| Compound | Space group | System | Theory | Remark | E$_{form}$ [eV] |
|---|---|---|---|---|---|
| VCl3 | P-31m | neutral V vacancy, 24-atom cell, V-rich | HSE06+D3(BJ) | doubtful: it includes the strain energy of another functional's geometry | 7.4 |
| monoclinic Ni$_5$Pt$_5$Fe$_2$ | C2/m | neutral Pt vacancy (next to 2 Fe, 7 Ni and 3 Pt), 36-atom cell, from the pure elements | MACE-MPA-0 (machine-learned potential) | - | 1.8 |
| hexagonal Sn$_5$Mg | P$\bar{6}$2m | neutral Sn on the Mg site, 36-atom cell, Mg-rich | DFT-LDA | doubtful: it includes the strain energy of another functional's geometry | 0.2 |
| hexagonal MoNb$_2$Ta$_2$P$_5$ | P$\bar{6}$m2 | neutral Mo interstitial, 30-atom cell, from the pure elements | N12 | doubtful: it includes the strain energy of another functional's geometry | 5.4 |
| tetragonal AuPtSc | I4mm | neutral Au on the Sc site, 27-atom cell, from the pure elements | SG4 | - | 2.6 |
| monoclinic Sr$_4$GeSeI$_2$ | P2/m | neutral Ge vacancy, 32-atom cell, from the pure elements | HSE | doubtful: it includes the strain energy of another functional's geometry | 2.9 |
| triclinic ordered PbS$_{0.5}$Se$_{0.375}$Te$_{0.125}$ | P$\bar{1}$ | neutral Se vacancy (site 2 of 2), 32-atom cell, from the pure elements | BEEF-vdW | doubtful: it includes the strain energy of another functional's geometry | 2.2 |
| tetragonal AuRhMg$_2$ | P4/mmm | neutral Mg on the Rh site, 32-atom cell, from the pure elements | HSE | doubtful: it includes the strain energy of another functional's geometry | 1.7 |
| triclinic SnCd$_3$K$_2$P$_4$ | P1 | neutral Ar in an interstitial position, 30-atom cell, from the pure elements | PET-MAD-S 1.6 (machine-learned potential) | - | 2.5 |
| monoclinic ordered Ta$_{0.5}$Nb$_{0.5}$As$_{0.5}$P$_{0.5}$ | Pc | neutral P vacancy (next to 4 Nb and 2 Ta), 32-atom cell, from the pure elements | r2SCAN+SOC | doubtful: it includes the strain energy of another functional's geometry | 4.7 |
| triclinic Al$_3$Ga$_3$InSb$_7$ | P1 | neutral Sb vacancy (site 4 of 7), 28-atom cell, from the pure elements | HSE | doubtful: it includes the strain energy of another functional's geometry | 3.4 |
| monoclinic ordered In$_{0.25}$Ga$_{0.375}$Al$_{0.375}$N | Cm | neutral Al on the Ga site (site 2 of 3), 32-atom cell, from the pure elements | r²SCAN | - | -1.9 |
| monoclinic Al$_3$InN$_3$P | Pm | neutral Al vacancy (site 1 of 3), 32-atom cell, from the pure elements | r²SCAN | - | 6.4 |
| trigonal AlMn$_8$NbHf$_2$ | P3m1 | neutral Al on the Hf site (next to 3 Al, 12 Mn and 1 Nb), 36-atom cell, from the pure elements | GGA-PBEsol | - | 0.5 |
| SrNb5O8 | P4/m | neutral O vacancy (site 1 of 2), 28-atom cell, from the pure elements | SevenNet-0 (machine-learned potential) | - | 5.2 |
| Cd4OF6 | P42/nmc | neutral Cd vacancy, 44-atom cell, from the pure elements | r2SCAN+D3(BJ) | - | 6.8 |
| tetragonal Cu$_3$Ag | P4/mmm | neutral Cu vacancy (next to 12 Cu), 32-atom cell, Cu-rich | r2SCAN+SOC | - | 1.1 |
| orthorhombic Al$_3$In$_4$As$_4$Sb$_3$ | Imm2 | neutral As vacancy (site 3 of 4), 28-atom cell, from the pure elements | r²SCAN | doubtful | 2.5 |
| monoclinic Ta$_5$Zr$_3$C$_8$ | Cm | neutral Zr on the Ta site (site 3 of 5), 48-atom cell, from the pure elements | r²SCAN | - | -0.6 |
| rhombohedral NiRhBa$_2$ | R3m | neutral Ba vacancy (site 1 of 2), 28-atom cell, from the pure elements | r2SCAN+rVV10 | doubtful: it includes the strain energy of another functional's geometry | 2.8 |
| Sr2Ir3AgGe4 | C222 | neutral Ge vacancy (site 1 of 3), 30-atom cell, from the pure elements | r²SCAN | - | 2.0 |
| IrRh5S8 | I-4m2 | neutral Rh-on-S antisite (next to 1 Ir and 3 Rh), 28-atom cell, from the pure elements | r²SCAN | doubtful | 3.2 |
| orthorhombic La$_4$SbSe$_2$S | Imma | neutral La vacancy (next to 2 S, 1 Sb and 3 Se), 32-atom cell, from the pure elements | HSE | doubtful: it includes the strain energy of another functional's geometry | 2.4 |
| tetragonal Al$_8$Cr | I4/mmm | neutral H in an interstitial position, 27-atom cell, Cr-rich | DFT-LDA | doubtful: it includes the strain energy of another functional's geometry | 0.4 |